| formula | symmetry | theory | volume [Å³/atom] |
|---|---|---|---|
| Ti4GaC2Se | P-6m2, No. 187 | r2SCAN | 13.6 |